Computed values

We ran GLLB-SC on a two-dimensional crystal of GeP (+1.2% biaxial strain in its plane) (remark: doubtful) and found that its electron effective mass is 0.29 m0. When bulk Janus 3R-MoSSe (-2% uniaxial strain along [11-20]) is calculated with GFN1-xTB (tight binding) (remark: doubtful), the electron effective mass is 0.91 m0. When HfTiSnSiO8 [I-4m2] is calculated with GGA-PBEsol (remark: doubtful), the electron effective mass is 2.17 m0. When HfGeO4 [I-4m2] is calculated with GGA-PBEsol, the electron effective mass is 0.51 m0. When PbAl2HfO6 [R32] is calculated with GGA-PBE, the electron effective mass is 0.84 m0. We ran AM05 on SnPbO3 [Amm2] (-1.2% biaxial strain in the (001) plane) and found that its electron effective mass is 0.25 m0. We ran SCAN on HfZrO4 [R-3m] (at 3 GPa) and found that its electron effective mass is 0.92 m0. We ran GGA-PBEsol on ZnScAlO4 [Imma] and found that its electron effective mass is 0.36 m0. When beta-Mg2P2O7 [C2/m] (-1.6% biaxial strain in the (001) plane) is calculated with GGA-PBEsol, the electron effective mass is 0.46 m0. When pyrochlore Y2Mn2O7 (+1% biaxial strain in the (110) plane) is calculated with GGA-PBEsol (remark: doubtful), the electron effective mass is 1.09 m0. When Cs2AgInCl6 double perovskite (+4.5% biaxial strain in the (001) plane, other dimensions held) is calculated with GGA-PBEsol, the electron effective mass is 0.35 m0. When rock-salt AgCl (+0.8% biaxial strain in the (111) plane) is calculated with r²SCAN, the electron effective mass is 0.29 m0. Experimentally, unstrained AgCl (Fm-3m) has an electron mass of 0.41 m_e (polaron). When ScGa2AlO6 [R3] is calculated with GGA-PBE, the electron effective mass is 0.38 m0. We ran SCAN on Ba2TiSnO6 [P4/mmm] and found that its electron effective mass is 0.39 m0. When B2AsPO8 [I-4] is calculated with GGA-PBEsol, the electron effective mass is 1.01 m0. When Mg2SSe [R-3m] (+2.4% biaxial strain in the (11-20) plane, other dimensions held) is calculated with GGA-PBEsol (remark: doubtful), the electron effective mass is 0.31 m0. We ran r²SCAN on ScZnInO4 [R3m] and found that its electron effective mass is 0.29 m0. We ran GGA-PBE on KScZr2O6 [P4/mmm] (remark: doubtful) and found that its electron effective mass is 0.89 m0. We ran DFT-LDA on LaTaO4 [Cmc21] and found that its electron effective mass is 1.18 m0. When AlBN2 [Pmm2] is calculated with r²SCAN+D3(BJ), the electron effective mass is 0.47 m0. We ran GGA-PBEsol on GeSi3O8 [C2/m] (+1% biaxial strain in the (100) plane) and found that its electron effective mass is 0.42 m0. When Pb2BiTaO6 [Amm2] is calculated with DFT-LDA, the electron effective mass is 0.50 m0. We ran PBE+D3(BJ) on NaBH8O7 [P-1] (-1% biaxial strain in the (001) plane) and found that its electron effective mass is 2.55 m0. We ran GGA-PBE on SnWO5 [I4mm] and found that its electron effective mass is 1.00 m0.